Computed values

Boltzmann equation in r2SCAN+U predicts that monoclinic Sr2W2O7 in No. 15 (temperature: 300) (remark: without scattering by spins) has an isotropically averaged lattice contribution to the thermal conductivity at room temperature (DFT+U, r2SCAN functional) of 1.81 W m-1 K-1, a κ_lat along the lowest-conductivity axis (T = 300 K, BTE, r²SCAN+U) of 1.51 W m-1 K-1 and a r2SCAN+U Boltzmann-transport phonon thermal conductivity anisotropy factor (highest/lowest direction) at room temperature of 1.36.
Boltzmann equation in r2SCAN+U predicts that Mg4NiO5 in R-3m (temperature: 300) (remark: without scattering by spins) has an isotropically averaged lattice contribution to the thermal conductivity at room temperature (DFT+U, r2SCAN functional) of 24.0 W m-1 K-1, a κ_lat along the lowest-conductivity axis (T = 300 K, BTE, r²SCAN+U) of 15.62 W m-1 K-1 and a r2SCAN+U Boltzmann-transport phonon thermal conductivity anisotropy factor (highest/lowest direction) at room temperature of 1.80.
Boltzmann equation in r2SCAN+U gives monoclinic cobalt(II) metavanadate (temperature: 300) (remark: without scattering by spins) an isotropically averaged lattice contribution to the thermal conductivity at room temperature (DFT+U, r2SCAN functional) of 4.82 W m-1 K-1, a κ_lat along the lowest-conductivity axis (T = 300 K, BTE, r²SCAN+U) of 2.70 W m-1 K-1 and a r2SCAN+U Boltzmann-transport phonon thermal conductivity anisotropy factor (highest/lowest direction) at room temperature of 2.65.
Boltzmann equation in r2SCAN+U predicts that orthorhombic DyMoO3 in No. 62 (temperature: 300) (remark: without scattering by spins) has an isotropically averaged lattice contribution to the thermal conductivity at room temperature (DFT+U, r2SCAN functional) of 1.73 W m-1 K-1, a κ_lat along the lowest-conductivity axis (T = 300 K, BTE, r²SCAN+U) of 1.45 W m-1 K-1 and a r2SCAN+U Boltzmann-transport phonon thermal conductivity anisotropy factor (highest/lowest direction) at room temperature of 1.31.
Boltzmann equation in r2SCAN+U gives orthorhombic NiPd4O5 in No. 40 (temperature: 300) (remark: without scattering by spins) an isotropically averaged lattice contribution to the thermal conductivity at room temperature (DFT+U, r2SCAN functional) of 34.4 W m-1 K-1, a κ_lat along the lowest-conductivity axis (T = 300 K, BTE, r²SCAN+U) of 28.09 W m-1 K-1 and a r2SCAN+U Boltzmann-transport phonon thermal conductivity anisotropy factor (highest/lowest direction) at room temperature of 1.47.
Boltzmann equation in r2SCAN+U gives rhombohedral MgNiO2 in No. 166 (temperature: 300) (remark: without scattering by spins) an isotropically averaged lattice contribution to the thermal conductivity at room temperature (DFT+U, r2SCAN functional) of 25.1 W m-1 K-1, a κ_lat along the lowest-conductivity axis (T = 300 K, BTE, r²SCAN+U) of 21.80 W m-1 K-1 and a r2SCAN+U Boltzmann-transport phonon thermal conductivity anisotropy factor (highest/lowest direction) at room temperature of 1.23.
Boltzmann equation in r2SCAN+U predicts that tetragonal NaCuO in No. 139 (temperature: 300) has an isotropically averaged lattice contribution to the thermal conductivity at room temperature (DFT+U, r2SCAN functional) of 5.35 W m-1 K-1, a κ_lat along the lowest-conductivity axis (T = 300 K, BTE, r²SCAN+U) of 5.30 W m-1 K-1, a r2SCAN+U Boltzmann-transport phonon thermal conductivity anisotropy factor (highest/lowest direction) at room temperature of 1.01, a mean relative phonon linewidth at room temperature (BTE, r2SCAN+U) of 1.70 % and an off-diagonal share of the phonon thermal conductivity at room temperature in an r2SCAN+U BTE calculation of 5.00 %.
Boltzmann equation in r2SCAN+U predicts that BiMn2O5 in Pbam (temperature: 300) (remark: without scattering by spins) has an isotropically averaged lattice contribution to the thermal conductivity at room temperature (DFT+U, r2SCAN functional) of 5.43 W m-1 K-1, a κ_lat along the lowest-conductivity axis (T = 300 K, BTE, r²SCAN+U) of 4.56 W m-1 K-1 and a r2SCAN+U Boltzmann-transport phonon thermal conductivity anisotropy factor (highest/lowest direction) at room temperature of 1.30.
Boltzmann equation in r2SCAN+U gives trigonal CuBe2CoO4 in No. 164 (temperature: 300) an isotropically averaged lattice contribution to the thermal conductivity at room temperature (DFT+U, r2SCAN functional) of 123.3 W m-1 K-1, a κ_lat along the lowest-conductivity axis (T = 300 K, BTE, r²SCAN+U) of 61.76 W m-1 K-1, a r2SCAN+U Boltzmann-transport phonon thermal conductivity anisotropy factor (highest/lowest direction) at room temperature of 2.49, a mean relative phonon linewidth at room temperature (BTE, r2SCAN+U) of 0.51 % and an off-diagonal share of the phonon thermal conductivity at room temperature in an r2SCAN+U BTE calculation of 0.14 %.
Boltzmann equation in r2SCAN+U predicts that CuCo2AuO4 in R-3m (temperature: 300) has an isotropically averaged lattice contribution to the thermal conductivity at room temperature (DFT+U, r2SCAN functional) of 64.7 W m-1 K-1, a κ_lat along the lowest-conductivity axis (T = 300 K, BTE, r²SCAN+U) of 43.22 W m-1 K-1, a r2SCAN+U Boltzmann-transport phonon thermal conductivity anisotropy factor (highest/lowest direction) at room temperature of 1.74, a mean relative phonon linewidth at room temperature (BTE, r2SCAN+U) of 0.67 % and an off-diagonal share of the phonon thermal conductivity at room temperature in an r2SCAN+U BTE calculation of 0.29 %.
Boltzmann equation in r2SCAN+U gives LiNiO2 in C2/m (temperature: 300) (remark: without scattering by spins) an isotropically averaged lattice contribution to the thermal conductivity at room temperature (DFT+U, r2SCAN functional) of 15.6 W m-1 K-1, a κ_lat along the lowest-conductivity axis (T = 300 K, BTE, r²SCAN+U) of 5.67 W m-1 K-1 and a r2SCAN+U Boltzmann-transport phonon thermal conductivity anisotropy factor (highest/lowest direction) at room temperature of 4.95.
Boltzmann equation in r2SCAN+U gives tetragonal TiTaVO6 in No. 109 (remark: without scattering by spins) an isotropically averaged lattice contribution to the thermal conductivity at room temperature (DFT+U, r2SCAN functional) of 3.55 W m-1 K-1.
Boltzmann equation in r2SCAN+U predicts that CsCuO in Cmcm (temperature: 300) has an isotropically averaged lattice contribution to the thermal conductivity at room temperature (DFT+U, r2SCAN functional) of 1.40 W m-1 K-1, a κ_lat along the lowest-conductivity axis (T = 300 K, BTE, r²SCAN+U) of 0.80 W m-1 K-1, a r2SCAN+U Boltzmann-transport phonon thermal conductivity anisotropy factor (highest/lowest direction) at room temperature of 2.86, a mean relative phonon linewidth at room temperature (BTE, r2SCAN+U) of 5.60 % and an off-diagonal share of the phonon thermal conductivity at room temperature in an r2SCAN+U BTE calculation of 8.00 %.
Boltzmann equation in r2SCAN+U predicts that cubic V2SiO4 in No. 227 (temperature: 300) (remark: without scattering by spins) has an isotropically averaged lattice contribution to the thermal conductivity at room temperature (DFT+U, r2SCAN functional) of 42.5 W m-1 K-1, a κ_lat along the lowest-conductivity axis (T = 300 K, BTE, r²SCAN+U) of 42.46 W m-1 K-1 and a r2SCAN+U Boltzmann-transport phonon thermal conductivity anisotropy factor (highest/lowest direction) at room temperature of 1.00.
Boltzmann equation in r2SCAN+U predicts that tetragonal Cu4O3 in No. 141 (temperature: 300) (remark: without scattering by spins) has an isotropically averaged lattice contribution to the thermal conductivity at room temperature (DFT+U, r2SCAN functional) of 14.2 W m-1 K-1, a κ_lat along the lowest-conductivity axis (T = 300 K, BTE, r²SCAN+U) of 10.30 W m-1 K-1 and a r2SCAN+U Boltzmann-transport phonon thermal conductivity anisotropy factor (highest/lowest direction) at room temperature of 1.57.
Boltzmann equation in r2SCAN+U gives triclinic K2Cu3(SeO3)4 in No. 2 (temperature: 300) (remark: without scattering by spins) an isotropically averaged lattice contribution to the thermal conductivity at room temperature (DFT+U, r2SCAN functional) of 1.04 W m-1 K-1, a κ_lat along the lowest-conductivity axis (T = 300 K, BTE, r²SCAN+U) of 0.64 W m-1 K-1 and a r2SCAN+U Boltzmann-transport phonon thermal conductivity anisotropy factor (highest/lowest direction) at room temperature of 2.59.
Boltzmann equation in r2SCAN+U gives monoclinic cobalt(II) pyrovanadate (Co2V2O7) in No. 14 (temperature: 300) (remark: without scattering by spins) an isotropically averaged lattice contribution to the thermal conductivity at room temperature (DFT+U, r2SCAN functional) of 5.71 W m-1 K-1, a κ_lat along the lowest-conductivity axis (T = 300 K, BTE, r²SCAN+U) of 4.89 W m-1 K-1 and a r2SCAN+U Boltzmann-transport phonon thermal conductivity anisotropy factor (highest/lowest direction) at room temperature of 1.27.
Boltzmann equation in r2SCAN+U gives orthorhombic Tm2CrSbO7 in No. 74 (temperature: 300) (remark: without scattering by spins) an isotropically averaged lattice contribution to the thermal conductivity at room temperature (DFT+U, r2SCAN functional) of 2.37 W m-1 K-1, a κ_lat along the lowest-conductivity axis (T = 300 K, BTE, r²SCAN+U) of 2.12 W m-1 K-1 and a r2SCAN+U Boltzmann-transport phonon thermal conductivity anisotropy factor (highest/lowest direction) at room temperature of 1.28.
Boltzmann equation in r2SCAN+U predicts that monoclinic Y2AlMoO6 in No. 14 (temperature: 300) (remark: without scattering by spins) has an isotropically averaged lattice contribution to the thermal conductivity at room temperature (DFT+U, r2SCAN functional) of 6.00 W m-1 K-1, a κ_lat along the lowest-conductivity axis (T = 300 K, BTE, r²SCAN+U) of 5.79 W m-1 K-1 and a r2SCAN+U Boltzmann-transport phonon thermal conductivity anisotropy factor (highest/lowest direction) at room temperature of 1.10.
Boltzmann equation in r2SCAN+U gives monoclinic Cs3NiO3 in No. 14 (temperature: 300) (remark: without scattering by spins) an isotropically averaged lattice contribution to the thermal conductivity at room temperature (DFT+U, r2SCAN functional) of 0.49 W m-1 K-1, a κ_lat along the lowest-conductivity axis (T = 300 K, BTE, r²SCAN+U) of 0.43 W m-1 K-1 and a r2SCAN+U Boltzmann-transport phonon thermal conductivity anisotropy factor (highest/lowest direction) at room temperature of 1.38.
Boltzmann equation in r2SCAN+U predicts that rhombohedral MoBO3 in No. 167 (temperature: 300) (remark: without scattering by spins) has an isotropically averaged lattice contribution to the thermal conductivity at room temperature (DFT+U, r2SCAN functional) of 37.6 W m-1 K-1, a κ_lat along the lowest-conductivity axis (T = 300 K, BTE, r²SCAN+U) of 34.44 W m-1 K-1 and a r2SCAN+U Boltzmann-transport phonon thermal conductivity anisotropy factor (highest/lowest direction) at room temperature of 1.14.
Boltzmann equation in r2SCAN+U predicts that monoclinic Ag3NiCoMnO6 in No. 5 (temperature: 300) (remark: without scattering by spins) has an isotropically averaged lattice contribution to the thermal conductivity at room temperature (DFT+U, r2SCAN functional) of 27.1 W m-1 K-1, a κ_lat along the lowest-conductivity axis (T = 300 K, BTE, r²SCAN+U) of 23.45 W m-1 K-1 and a r2SCAN+U Boltzmann-transport phonon thermal conductivity anisotropy factor (highest/lowest direction) at room temperature of 1.39.
Boltzmann equation in r2SCAN+U predicts that double perovskite Ba2MnWO6 in Fm-3m (temperature: 300) (remark: without scattering by spins) has an isotropically averaged lattice contribution to the thermal conductivity at room temperature (DFT+U, r2SCAN functional) of 4.30 W m-1 K-1, a κ_lat along the lowest-conductivity axis (T = 300 K, BTE, r²SCAN+U) of 4.30 W m-1 K-1 and a r2SCAN+U Boltzmann-transport phonon thermal conductivity anisotropy factor (highest/lowest direction) at room temperature of 1.00.
Boltzmann equation in r2SCAN+U gives rhombohedral MgVO2 in No. 166 (temperature: 300) (remark: without scattering by spins) an isotropically averaged lattice contribution to the thermal conductivity at room temperature (DFT+U, r2SCAN functional) of 37.2 W m-1 K-1, a κ_lat along the lowest-conductivity axis (T = 300 K, BTE, r²SCAN+U) of 30.71 W m-1 K-1 and a r2SCAN+U Boltzmann-transport phonon thermal conductivity anisotropy factor (highest/lowest direction) at room temperature of 1.32.